DFT results

Ti2AlO4 [Fd-3m]
functional: r2SCAN meta-GGA
mass density: 4.31 g cm⁻³
signed distance to the hull of all other phases (positive above): 68 meV/atom
cohesive energy of the solid: 6.52 eV per atom
density of states at the Fermi energy: 0.25 per eV per atom

nitrogen(III) fluoride [I23]
functional: r²SCAN+rVV10
mass density: 1.80 g cm⁻³
signed distance to the hull of all other phases (positive above): 22 meV/atom
cohesive energy of the solid: 2.42 eV per atom

Li2Sn2S3 [C2/m]
functional: r²SCAN+rVV10
mass density: 3.87 g cm⁻³
signed distance to the hull of all other phases (positive above): 45 meV/atom
cohesive energy of the solid: 3.67 eV per atom

AgCu2AlGeS5 [Cc]
functional: r2SCAN meta-GGA
mass density: 4.24 g cm⁻³
signed distance to the hull of all other phases (positive above): 31 meV/atom
cohesive energy of the solid: 3.87 eV per atom

Pd2Ag3Zn [P4/mmm]
functional: r2SCAN meta-GGA
mass density: 10.56 g cm⁻³
signed distance to the hull of all other phases (positive above): -2 meV/atom
cohesive energy of the solid: 3.30 eV per atom
density of states at the Fermi energy: 0.23 per eV per atom

VGa2Cu3O6 [Cmcm]
functional: r²SCAN+U
mass density: 5.94 g cm⁻³
signed distance to the hull of all other phases (positive above): 14 meV/atom

BeKCl2F [Pnma]
functional: r2SCAN meta-GGA
mass density: 1.86 g cm⁻³
signed distance to the hull of all other phases (positive above): 20 meV/atom
cohesive energy of the solid: 4.08 eV per atom

LaNiGa2 [C2/m]
functional: r2SCAN meta-GGA
mass density: 7.08 g cm⁻³
cohesive energy of the solid: 4.24 eV per atom
density of states at the Fermi energy: 0.654 per eV per atom

ordered Hf0.5Zr0.5Os [Fm-3m]
functional: r2SCAN meta-GGA
mass density: 15.60 g cm⁻³
signed distance to the hull of all other phases (positive above): 2 meV/atom
cohesive energy of the solid: 7.77 eV per atom
density of states at the Fermi energy: 0.14 per eV per atom

IrRh3RuV [Amm2]
functional: r2SCAN meta-GGA
mass density: 13.28 g cm⁻³
signed distance to the hull of all other phases (positive above): 52 meV/atom
cohesive energy of the solid: 6.00 eV per atom
density of states at the Fermi energy: 0.83 per eV per atom

CoRh2O4 [Fd-3m]
functional: r²SCAN+U
mass density: 7.04 g cm⁻³
signed distance to the hull of all other phases (positive above): -44 meV/atom

calcium titanium oxide [Pna2_1]
functional: r2SCAN meta-GGA
mass density: 4.01 g cm⁻³
signed distance to the hull of all other phases (positive above): 7 meV/atom
cohesive energy of the solid: 6.49 eV per atom
measured: CaTiO3 (orthorhombic, Pnma): density = 4.1 g/cm³

LiGa4As3Te2 [I-4m2]
functional: r²SCAN+rVV10
mass density: 5.10 g cm⁻³
signed distance to the hull of all other phases (positive above): 22 meV/atom
cohesive energy of the solid: 3.32 eV per atom

V2Sc3YB12 [P6/mmm]
functional: r2SCAN meta-GGA
mass density: 4.43 g cm⁻³
signed distance to the hull of all other phases (positive above): 37 meV/atom
cohesive energy of the solid: 6.34 eV per atom
density of states at the Fermi energy: 0.25 per eV per atom

Rb2Fr2Se [R-3m]
functional: DFT (PBEsol)
mass density: 3.49 g cm⁻³
signed distance to the hull of all other phases (positive above): 65 meV/atom
density of states at the Fermi energy: 0.53 per eV per atom

GdNdO3 [Pna2_1]
functional: r2SCAN meta-GGA
mass density: 7.52 g cm⁻³
signed distance to the hull of all other phases (positive above): 50 meV/atom

TiTaN2 [P4/mmm]
functional: r2SCAN meta-GGA
mass density: 10.56 g cm⁻³
signed distance to the hull of all other phases (positive above): 154 meV/atom
cohesive energy of the solid: 7.05 eV per atom
density of states at the Fermi energy: 0.42 per eV per atom

Al17Sc3N17 [P3m1]
functional: r2SCAN meta-GGA
mass density: 3.27 g cm⁻³
signed distance to the hull of all other phases (positive above): 77 meV/atom
cohesive energy of the solid: 5.70 eV per atom
density of states at the Fermi energy: 0.10 per eV per atom

OsPS [P21/c]
functional: r²SCAN+rVV10
mass density: 9.29 g cm⁻³
signed distance to the hull of all other phases (positive above): 71 meV/atom
cohesive energy of the solid: 5.65 eV per atom
measured: density = 9.24 g/cm³ (arsenopyrite type, 298 K, X-ray density)

NiSrSi3 [I4mm]
functional: r2SCAN meta-GGA
mass density: 4.50 g cm⁻³
signed distance to the hull of all other phases (positive above): 15 meV/atom
cohesive energy of the solid: 4.54 eV per atom
density of states at the Fermi energy: 0.31 per eV per atom

AlS3O9Cl3 [P-3]
functional: optB86b-vdW
mass density: 2.14 g cm⁻³
signed distance to the hull of all other phases (positive above): 29 meV/atom

LaPb4TlSe6 [I4_1/amd]
functional: r²SCAN+rVV10
mass density: 7.69 g cm⁻³
signed distance to the hull of all other phases (positive above): 28 meV/atom
cohesive energy of the solid: 3.90 eV per atom

Ge4Se3S [P-1]
functional: r²SCAN+D4
mass density: 4.98 g cm⁻³
signed distance to the hull of all other phases (positive above): 21 meV/atom

AlB2-type Ga2Ca [P6/mmm]
functional: r2SCAN meta-GGA
mass density: 4.35 g cm⁻³
signed distance to the hull of all other phases (positive above): 22 meV/atom
density of states at the Fermi energy: 0.45 per eV per atom

YLuRbSbO6 [C2]
functional: r2SCAN meta-GGA
mass density: 5.75 g cm⁻³
signed distance to the hull of all other phases (positive above): 58 meV/atom
cohesive energy of the solid: 5.65 eV per atom

OsSi2 [Cmce]
functional: r2SCAN meta-GGA
mass density: 9.66 g cm⁻³
signed distance to the hull of all other phases (positive above): -105 meV/atom
cohesive energy of the solid: 6.30 eV per atom
measured: density = 9.66 g/cm³ (orthorhombic)

K2N [Fmmm]
functional: optB86b-vdW
mass density: 1.29 g cm⁻³
signed distance to the hull of all other phases (positive above): 87 meV/atom
density of states at the Fermi energy: 0.63 per eV per atom

TiScTe2 [P-3m1]
functional: r2SCAN meta-GGA
mass density: 5.83 g cm⁻³
signed distance to the hull of all other phases (positive above): 75 meV/atom
cohesive energy of the solid: 4.38 eV per atom
density of states at the Fermi energy: 0.55 per eV per atom

Au3Zn2CuSi2Te8 [P-4]
functional: HSE06 hybrid DFT
mass density: 6.74 g cm⁻³
signed distance to the hull of all other phases (positive above): 24 meV/atom

hexagonal GaYO3 [P6_3cm]
functional: r2SCAN meta-GGA
mass density: 5.58 g cm⁻³
signed distance to the hull of all other phases (positive above): 38 meV/atom
cohesive energy of the solid: 6.09 eV per atom

C15 V2Ta [Fd-3m]
functional: r²SCAN+rVV10
mass density: 10.58 g cm⁻³
signed distance to the hull of all other phases (positive above): 14 meV/atom
cohesive energy of the solid: 6.19 eV per atom
density of states at the Fermi energy: 1.70 per eV per atom

ZnCdSeS [R3m]
functional: r2SCAN meta-GGA
mass density: 5.01 g cm⁻³
signed distance to the hull of all other phases (positive above): 86 meV/atom
cohesive energy of the solid: 2.79 eV per atom